Simulation summary

* SiGe [P1], Mn substituting for Si (site 5 of 5), 1 in 15: DFT-r2SCAN cell spin magnetic moment 3.001 μB, largest atomic spin magnetic moment 3.651 μB
* alpha-trigermanium tetranitride, neutral nitrogen vacancy (site 4 of 4), 28-atom simulation cell: DFT-PBEsol (remark: doubtful: the moment doesn't fit the electron count, so bands are partly filled on this k-mesh) cell spin magnetic moment 0.552 μB, largest atomic spin magnetic moment 0.027 μB
* Mg2TiGeO6 [R3], neutral Mg vacancy (site 2 of 2), 40-atom cell: DFT-r2SCAN cell spin magnetic moment 2 μB, largest atomic spin magnetic moment 0.352 μB
* trigonal Ag5HgSbO6 [P-31c], neutral silver vacancy (3-fold site), 26-atom simulation cell: DFT-r2SCAN (remark: doubtful: the moment doesn't fit the electron count, so bands are partly filled on this k-mesh) cell spin magnetic moment 0.843 μB, largest atomic spin magnetic moment 0.074 μB
* monoclinic In3Ga2AlN6 [Cm], carbon-for-nitrogen substitution (site 6 of 6), C doping level: 5.56%: DFT-PBEsol cell spin magnetic moment 0.999 μB, largest atomic spin magnetic moment 0.240 μB
* rhombohedral NaNbO3 (sodium metaniobate) [R3c], hafnium-for-niobium substitution, 1 in every 6 substituted: DFT-PBEsol (remark: doubtful) cell spin magnetic moment 0.485 μB, largest atomic spin magnetic moment 0.069 μB
* monoclinic ordered GaP0.2As0.8 [Cm], neutral arsenic vacancy (site 1 of 4), 30-atom simulation cell: DFT-PBEsol (remark: doubtful) cell spin magnetic moment 0.500 μB, largest atomic spin magnetic moment 0.058 μB
* Ba3AlAs3 [Cmce], neutral Li interstitial, 28-atom cell: RPBE (remark: doubtful) cell spin magnetic moment 0.446 μB, largest atomic spin magnetic moment 0.006 μB
* ZrSn2S6, antimony-for-tin substitution in a sheet, 1 in every 6 substituted: DFT-HSE06 (remark: doubtful) cell spin magnetic moment 1 μB
* In3AlN4 [Pm], neutral In vacancy (site 2 of 3), 32-atom cell: PBE+D3(BJ) cell spin magnetic moment 3 μB, largest atomic spin magnetic moment 0.752 μB
* cadmium selenochromite spinel, titanium-for-chromium substitution, Ti doping level: 12.5%: DFT-PBEsol (remark: doubtful: the moment doesn't fit the electron count, so bands are partly filled on this k-mesh) cell spin magnetic moment 21.89 μB, largest atomic spin magnetic moment 3.005 μB
* monoclinic Mg4CdZnO6 [P2/m], neutral magnesium vacancy (site 2 of 2), 24-atom simulation cell: DFT-PBEsol cell spin magnetic moment 2.001 μB, largest atomic spin magnetic moment 0.305 μB
* CaB2SnO6 [R-3], Ga substituting for Sn, 1 in 4: DFT-PBE cell spin magnetic moment 1 μB, largest atomic spin magnetic moment 0.073 μB
* hexagonal ordered InSe0.5S0.5 [P63mc], cadmium-for-indium substitution (next to 1 In and 3 Se), 1 in every 16 substituted: PBE+D3 (remark: doubtful) cell spin magnetic moment 0.002 μB, largest atomic spin magnetic moment 0.000 μB
* monoclinic BiSb3Se2Te4 [Cm], neutral antisite bismuth on the selenium sublattice (6-fold site), 30-atom simulation cell: PBE+D3(BJ) (remark: doubtful) cell spin magnetic moment 0.489 μB, largest atomic spin magnetic moment 0.055 μB
* trigonal Hf3SSe5 [P3m1], neutral sulfur vacancy, 36-atom simulation cell: DFT-PBE (remark: doubtful: the moment doesn't fit the electron count, so bands are partly filled on this k-mesh) cell spin magnetic moment 1.738 μB, largest atomic spin magnetic moment 0.398 μB